According to r²SCAN + spin-orbit coupling, RhNi₄Fe₃ [#51] has a magnetic anisotropy energy density of 0.38 MJ/m³, a magneto-crystalline anisotropy energy E_MCA of 0.031 meV per magnetic atom, a μ₀H_a of 0.60 T, a hardness parameter κ of 0.44 and an upper limit of the energy product of 473 kJ/m³. At the r²SCAN level, Sr2PdIrO6 [C2/m] shows an Ir NQCC (absolute value) of 389 MHz and a highest NQR transition frequency for Ir of 196 MHz. According to r²SCAN, Mg₂SeS [#115] (remark: signs depend on the cell's orientation) has an electro-optical coefficient r51 of 0.09 pm/V and an electro-optical coefficient r13 of 0.08 pm/V. According to r²SCAN + spin-orbit coupling, In₂Rh₃Mn [#164] has a magnetic anisotropy energy density of -0.0061 MJ/m³ and a magneto-crystalline anisotropy energy E_MCA of -0.0036 meV per magnetic atom.